Computed values

## BaSrTi2O6 (Pm), +1.6% biaxial strain in the (100) plane
vdW-DF-cx results
effective mass of electrons: 0.59 m_0

## Mo3WS8 (Imm2, no. 44), +1.5% uniaxial strain along [100], other dimensions held
PBE+D3(BJ) results
remark: doubtful
effective mass of electrons: 0.62 m_0

## Hf3ZrO8 (Amm2, no. 38)
GGA-PBEsol results
effective mass of electrons: 0.85 m_0

## CsCl-type CsH (Pm-3m)
PBE+D3(BJ) results
effective mass of electrons: 0.39 m_0

## KBiTi2O6 (Fm-3m, no. 225), at 8 GPa
PBE+SOC results
remark: doubtful
effective mass of electrons: 0.33 m_0

## TiSn2SiO8 (P3m1, no. 156), at 3 GPa
GGA-PBEsol results
effective mass of electrons: 0.78 m_0

## MgZnIn4O8 (F-43m, no. 216)
GGA-PBE results
effective mass of electrons: 0.22 m_0

## LiNbO3-type NiTiO3
GGA-PBEsol results
remark: doubtful
effective mass of electrons: 3.15 m_0